MgFe$_{2}$SbO$_{6}$ [#1] by r2SCAN+U → m*$_{DOS}$ (electrons) 13 m₀, effective density of states at the conduction band edge at 300 K 1.1e+21 per cm³, gap to the next-higher conduction band in the same spin channel 0.06 eV, ΔE from CBM to opposite-spin CBM 0.61 eV, hole mass 18 m₀, hole DOS effective mass 13 m₀
K$_{2}$Pb$_{2}$Ge$_{2}$O$_{7}$ [#147] by DFT (r2SCAN) → incompressibility 44 GPa
strontium thallium nitride Sr₂TlN [Cmcm, orthorhombic] by r2SCAN+rVV10 → absorptive part ε$_{2}$ of the interband dielectric function averaged from 800 to 2500 nm 11
RhGeSe$_{4}$ [#12] by r2SCAN+rVV10 → interband imaginary permittivity ε″ at 3 eV 18, interband imaginary permittivity ε″ at 5 eV 7.9